Simulation summary

| formula | space group | case | functional | remark | result |
|---|---|---|---|---|---|
| a-HfO2 slab with 6.7 surface OH per nm² | - | reaction O-H* + HfCpCl3 → O-HfCl3* + CpH (HfCpCl3 = trichloro(cyclopentadienyl)hafnium) at a full inhibitor layer of bis(dimethylamino)dimethylsilane (bound by SiMe2(NMe2)2 + H* → SiC4H12N* + C2H7N; 1.7 per nm²), at a gas pressure of 10 Pa, in a 1.19 nm² simulation cell | transition-state theory on optB88-vdW//r²SCAN+rVV10 | not checked against measurements; one patch of a glass that a learned potential made; with estimated vibrations | lg(r_net / s⁻¹) per site, competing pathways excluded, T = 150 °C -7.9; lg(r_net / s⁻¹) per site, competing pathways excluded, T = 250 °C -6.8; lg(r_net / s⁻¹) per site, competing pathways excluded, T = 350 °C -6.0 |
| gas-phase ion-pair formation e⁻ + AlF3(OMe2) → AlF3⁻ + Me2O⁺ + e⁻ | - | - | B2GP-PLYP-D3(BJ)//ωB97X-D3(BJ) | not checked against measurements | minimum energy thermochemically required for the reaction at 0 K 10.44 eV |
| Al2La | Fd-3m, #227 | Al monovacancy | RPBE | the same calculation in r2SCAN missed its lab check on diffusion in compounds | effective energy of formation of the defect at 300 °C, stoichiometric crystal 1.28 eV |
| amorphous InGaZnO4 with a low mass density of 5.24 g cm⁻³ | - | Zn atom (bonded to 4 O; 2.50 Å from the defect) at an O vacancy holding two H (charge +2; as one H on metal and a hydroxyl; the missing O was bonded to 2 Ga and 1 Zn; nearest metals Ga at 1.7 Å, Ga at 1.9 Å, In at 4.0 Å, Ga at 4.0 Å and Zn at 4.2 Å) | HSE06 on r²SCAN geometries | such values missed their lab check; a learned potential made the glass | ⁶⁷Zn quadrupole coupling C_Q (eQV_zz/h) 15.7 MHz |
| β-Si3N4(0001) with 6.0 NH2 and 6.0 NH per nm² | - | band of the Si-N stretch of NH2 bonded to Si (mixed with the motion of the slab's own bonds; bend of NH bonded to two Si; one mode per cell) at the reacting site after the step N-HfCl3* + NH3 → N-HfCl2(NH2)* + HCl (earlier: HfCl4 binds at N-H and loses Cl as HCl), 1.5 nm² cell | r²SCAN+rVV10 | the product may have lower forms | avg. bond length (stretching bonds) 1.738 angstrom; Cartesian spring constant between the bonded atoms along the internuclear axis 18.5 eV/Å²; contribution of the assigned motion to the band 32 % |
| hydroxylated α-cristobalite SiO2(101) with 4.9 single silanols per nm² | - | etch step (*CH2)2(*O)SiF + CH3F(g) → (*CH2)(*O)SiF2 + *CH2(CH3) (CH3F breaking the Si-C back bond; CH2 in place of two of the site's O neighbours), A = 1.63 nm² per surface cell | ωB97M-V//r²SCAN+rVV10 | not checked against measurements | adsorption energy of the unreacted molecule (negative = exothermic) -0.43 eV; reaction energy ΔEr from the isolated reactants to the product 1.21 eV; minimum ΔE_rxn over the sites sampled (separated reactants → product) -1.34 eV |
| Si vacancy near the interface of SiO2 on 4H-SiC(11-20) | - | 4H-SiC region, 5.3 Å from interface no. 2, 4 C in the site's first coordination shell | r²SCAN | one site in one model; one charge is only metastable; the same calculation in HSE06 missed its lab check | -3/-4 trap level above the valence band edge of 4H-SiC 2.91 eV |
| gas-phase MoBr2(CO)4 fragmentation yielding MoBr2(CO)3 and CO | - | - | r²SCAN-D4//ωB97X-D3(BJ) | not checked against measurements; a ground state's spin is unsure | bond strength (BDE, 0 K) 1.07 eV |
| surface step SiI3OC(CH3)(CHC(CH3)(O))* → SiI2OC(CH3)(CHC(CH3)(O))* + I* on the Ni/Si-terminated NiSi(111) surface | - | - | r²SCAN+rVV10//rev-vdW-DF2 | the same calculation in rev-vdW-DF2 missed its lab check; a lower, chelated state may have been missed; the barrier may be too low, as DFT didn't follow the whole path | activation energy from the adsorbed reactant 0.13 eV |
| thermal ALD, film: WSi2, starting surface: tetragonal WSi2(112), Si-terminated, pulse sequence: WCl5, SiH2Cl2 | - | doses: 10 Pa for 2 s then 100 Pa for 10 s, with 5 s purges | a mean-field microkinetic model on rev-vdW-DF2 (worse than guessing on published processes) | this model missed its lab check; some by-products' volatility is assumed; whether it grows is reversed if a metal atom can join or leave the film with one halogen; saturation is unsure, as dense layers rebuild the surface; by-products leave only because the model's crowding weakens their binding; self-limited growth; the amount may depend on the film's assumed reach | net Si deposition per ALD cycle at 400 °C 8.6 atoms/nm²; net W deposition per ALD cycle at 400 °C 4.3 atoms/nm² |
| Cu_2/GaN(10-10) (clean surface) | - | lowest-lying isomer found, unreacted with the support | rev-vdW-DF2 | the same calculation in r2SCAN+rVV10 missed its lab check; the flat form isn't level | cluster binding energy per atom vs. separated adatoms on the surface (positive = bound) 0.39 eV; binding energy of one atom to the rest of the adsorbed cluster, relative to an isolated adatom (positive if bound) 0.79 eV; E_f/atom, referenced to the bulk metal 1.01 eV; per-atom atomisation energy of the adsorbed cluster into gas-phase atoms, leaving the clean slab 2.59 eV |
| oxygen vacancy near the Al2O3/Al0.25Ga0.75N(0001) interface | - | 3.2 Å into amorphous Al2O3 from interface 2 (N face, (000-1), of Al0.25Ga0.75N), site bonded to 3 Al | HSE | one site in one model; this method missed its lab check | vertical charge transition level above the Al0.25Ga0.75N VBM (charge +1 → 0) 4.30 eV; reorganisation energy released in charge state 0 after vertical charge transition from +1 0.88 eV; vertical charge transition level above the Al0.25Ga0.75N VBM (charge 0 → +1) 2.07 eV; reorganisation energy released in charge state +1 after vertical charge transition from 0 1.35 eV; total mass-weighted displacement, +1/0 2.3 amu^½ Å |
| H atom elimination from SiH(NH2) upon gas-phase electron capture to leave the Si(NH2)⁻ anion | - | - | r²SCAN-D4//ωB97X-D3(BJ) | not checked against measurements; a ground state's spin is unsure | minimum energy thermochemically required for the reaction at 0 K 2.89 eV |
| gaseous HfMe⁻ | - | anion of: methylhafnium | ωB97M-V//ωB97X-D3(BJ) | more diffuse functions might bind the anion more; the ion is at best metastable | ground-state spin multiplicity (2S + 1) 3 |
| gas-phase reaction Zn(NEt2)2 + H2O → Zn(NEt2)(OH) + HNEt2 | - | - | ωB97M(2)//PBE0-D3(BJ) | not checked against measurements | reaction enthalpy change, ΔH_rxn (298 K) -15.2 kJ/mol |
| Rh | Fm-3m, #225 | (111) cleavage with Be replacing Rh atoms at the fracture plane, Be coverage 4.0 atoms nm⁻² or 1 per 4 primitive 1×1 cells, no net cell charge, cleavage through a 2.19 Å interlayer gap | r²SCAN | - | maximum local magnetic moment at a rigid opening of 2.2 Å 0.38 Bohr magnetons; maximum atomic moment m_max in the large-separation limit of rigid cleavage 0.37 Bohr magnetons |
| an isolated pair of neutral Br and Tc atoms | - | lowest electronic state found, head-on collision, by centre-of-mass energy | scalar-relativistic PBE0 | not checked against measurements | internuclear separation at closest approach for E = 1 eV 1.827 angstrom; internuclear separation at closest approach for E = 3 eV 1.755 angstrom; internuclear separation at closest approach for E = 10 eV 1.604 angstrom; internuclear separation at closest approach for E = 30 eV 1.395 angstrom; internuclear separation at closest approach for E = 100 eV 1.131 angstrom; internuclear separation at closest approach for E = 300 eV 0.887 angstrom |
| aqueous reaction CH3C(O)OOH + H8Si4 (SMILES [SiH2]1[SiH2][SiH2][SiH2]1) → CH3COOH + H8OSi4 (SMILES O1[SiH2][SiH2][SiH2][SiH2]1) | - | non-ionized species at 1 mol·L⁻¹ in pure water, solvent not modeled explicitly | r²SCAN-D4/SMD//B3LYP-D4 | checked against only a few measurements | free-energy change ΔG from reactants to products at 25 °C -501.0 kJ/mol |
| isolated neutral Kr–Xe atom pair | - | ΔE = E_pair − ΣE_atom, lowest electronic state identified | scalar-relativistic LDA | the same calculation in r2SCAN missed its lab check on noble gases' repulsion below 80 eV | interaction energy at a separation of 2.2 Å 6.047 eV; interaction energy at a separation of 2.4 Å 3.234 eV; interaction energy at a separation of 2.6 Å 1.661 eV; interaction energy at a separation of 2.8 Å 0.804 eV; interaction energy at a separation of 3 Å 0.352 eV; interaction energy at a separation of 3.25 Å 0.091 eV |
| wurtzite Ga0.75Sc0.25N with 12.5% Y on the cation sublattice | - | zero external stress, single Ga30Sc12Y6N48 SQS cell, concerted ferroelectric switching via layered hexagonal geometry | DFT-LDA | the same calculation in r2SCAN+rVV10 missed its lab check; real films switch at far lower fields | ideal coercive field from the steepest point of the switching energy profile, forward 17.1 MV/cm; intrinsic coercive field from max. dE/dP along the path, backward switching 17.0 MV/cm |
| β-Ga2O3:Mo (C2/m) with [Mo] = 3.2×10²¹ cm⁻³ (8.33% of the Ga sites) | - | neutral dopants periodically arranged on sites with 6-fold oxygen coordination, undoped lattice constants from r2SCAN, SOC omitted | LAK on r²SCAN geometries | not checked against measurements | Mo character of the CBM 2.3 %; minority-minus-majority spin splitting of the conduction band minimum (CBM) 0.042 eV |
| breakdown of Rh(CH2CHCH2)2 already adsorbed on Al/Rh-terminated RhAl(110) into Rh(CH2CHCH2)* and CH2CHCH2* | - | - | harmonic transition-state theory on RPBE//rev-vdW-DF2 | - | log10(k1/s⁻¹), forward step, T = 200 °C 9.8; log10(k1/s⁻¹), forward step, T = 300 °C 10.6; log10(k1/s⁻¹), forward step, T = 400 °C 11.1; log10 of the backward rate constant in site⁻¹ s⁻¹ at 300 °C and unit coverages 7.1 |
| SnO2 (P42/mnm) with Si on 6.25% of the Sn sites (1.7×10²¹ cm⁻³) | - | periodic array of neutral dopants, at the undoped r2SCAN lattice, no spin-orbit coupling | LAK on r²SCAN geometries | not checked against measurements | rms electron–defect scattering matrix element of the dopant multiplied by supercell volume Ω, for q = 0.82 Å⁻¹ at 1.90 eV from the conduction band edge 39 eV Å³ |
| a-InGaZnO (In:Ga:Zn = 3:1:1) | - | Ga atom (with a share of the trapped electrons; neighbours O at 1.92, 1.94 and 2.04 Å; nearest metal In at 2.76 Å; 1.43 Å from the defect) at an O vacancy holding one H (charge -1; as H on metal; the missing O was bonded to 3 In and 1 Ga; nearest metals Ga at 1.4 Å, In at 2.0 Å, In at 2.5 Å, In at 3.6 Å and Ga at 3.9 Å) | r²SCAN | not checked against measurements; a learned potential made the glass; metals trap two of the electrons, and in HSE06 such forms are almost never as stable as charge +1; without the cell's charged background, about 0.2 eV higher per unit of positive charge; with the core hole its sign may differ | initial-state Ga 1s core-level binding energy shift relative to the Ga average in the defect-free film 0.54 eV; initial-state ΔBE(Ga 1s) vs. the same atom without the defect 0.03 eV |
| CO2 on hydroxylated rutile SnO2(110) (4.7 terminal OH, 4.7 bridging OH per nm²) | - | not dissociated, surface concentration 0.78E14 cm-2 | HSE06-D3//r²SCAN+rVV10 | not checked against measurements; depends on the slab's thickness | Ead (negative values indicate attraction to the surface) -0.30 eV |
| isolated neutral Sc–Ba atom pair | - | ΔE = E_pair − ΣE_atom, lowest electronic state identified | scalar-relativistic ωB97M-V | not checked against measurements | interaction energy at a separation of 1.2 Å 84.68 eV; interaction energy at a separation of 1.3 Å 58.79 eV; interaction energy at a separation of 1.4 Å 41.54 eV; interaction energy at a separation of 1.5 Å 29.01 eV; interaction energy at a separation of 1.6 Å 20.32 eV; interaction energy at a separation of 1.8 Å 9.909 eV |
| HCHO adsorbed on the Si-terminated HfSi(210) surface (b < c < a) | - | - | rev-vdW-DF2 | this method missed its lab check on binding energies | harmonic Gibbs free energy of adsorption at 10 Pa and 200 °C -0.62 eV; harmonic Gibbs free energy of adsorption at 10 Pa and 300 °C -0.36 eV; harmonic Gibbs free energy of adsorption at 10 Pa and 400 °C -0.10 eV |
| amorphous In-Ga-Zn oxide (In:Ga:Zn = 2:1:3) | - | Ga atom (bonded to 4 O at 1.82 to 1.85 Å), defect-free, quenched sample 1 | r²SCAN with semicore states | such values missed their lab check; a learned potential made the glass | NQCC C_Q for Ga-71 18.2 MHz |
| Mo adatom on free-standing monolayer 2H-MoTe2 | - | - | HSE | the same atoms are lower as another defect; not checked against measurements | binding energy of the free neutral atom to the sheet (positive if bound) 0.66 eV |
| aqueous-phase silicon–nitrogen bond hydrolysis assisted by H3PO4 in silicon nitride modeled as the Si(NHSiH3)(OH)2-NHSiH3 cluster | - | 3 extra explicit H2O, [etchant] = 1 M, associative pathway | ωB97M-V/SMD//B3LYP-D4 | this method missed its lab check | free energy of the pre-reaction complex with respect to the isolated reactants at 25 °C 24.2 kJ/mol; relative Gibbs energy of TS1 (Si-O formation, 25 °C, separated reactants taken as zero) 50.8 kJ/mol; Gibbs energy change from the separated reactants to the first intermediate (adduct) at 25 °C 35.8 kJ/mol; ΔG(IM2) relative to isolated reactants (adduct, T = 25 °C) 28.9 kJ/mol; TS3 free energy referenced to the free reactants (H transfer, 25 °C) 36.8 kJ/mol; free energy of adduct intermediate IM3 with respect to the isolated reactants at 25 °C 6.3 kJ/mol |
| H atom transfer from adsorbed CH3C(CH)CH to the Si-terminated Mo3Si(110) surface, leaving CH3C(C)CH* | - | - | rev-vdW-DF2 | not checked against measurements | surface reaction energy ΔE, each adsorbate in its own cell 0.27 eV |
| Cu(111) (clean surface) | - | reaction [CH3S]* + Hf(NMe2)4 → NMe2* + [CH3S]Hf(NMe2)3 (Hf(NMe2)4 = tetrakis(dimethylamido)hafnium) at a full inhibitor layer of methanethiol (bound by MeSH → CH3S* + ½ H2; 6.1 per nm²), slab cell with a surface area of 1.48 nm² | r²SCAN+rVV10 | not checked against measurements; the separated products may be too high | ΔE_rxn (separated reactants → separated products) 1.53 eV |